DFT results

According to r2SCAN with independent particles and HSE06's gap, at 589 nm, tetragonal BeWO$_4$ (I4$_1$/amd) has an index of refraction n for 589 nm light of 2.50. According to an independent-particle absorption spectrum (r2SCAN, shifted to G0W0's gap), NaAgS (P4/nmm) (gap: G0W0, wavelength: 589, thickness: 500) has an index of refraction n for 589 nm light of 2.51 and a birefringence at a wavelength of 589 nm of 0.179.